DFT results

| crystal | case | method | remark | quadrupole coupling C_Q of ¹⁷O [MHz] |
|---|---|---|---|---|
| reduced-density amorphous InGaZnO4 (ρ = 4.75 g cm⁻³) | O atom (bonded to 1 In, 1 Ga and 1 Zn; 2.93 Å from the defect) at an O vacancy holding one H (charge -1; as H on metal; the missing O was bonded to 2 In, 1 Ga and 1 Zn; nearest metals Zn at 2.1 Å, Ga at 2.2 Å, In at 2.6 Å, Ga at 3.2 Å and In at 3.2 Å) | LAK on r2SCAN geometries | such values missed their lab check; a learned potential made the glass; it may ionize in a larger cell; metals trap two of the electrons, and in HSE06 such forms are almost never as stable as charge +1; includes a lasting rearrangement of the glass | 3.98 |